DFT results

PdBiS (P2₁3), (100) slab, sites: 2
functional: the study of adsorption in the RPA (on RPBE's orbitals and structures)
E(top) − E(best other site) for O in the RPA: 0.14 eV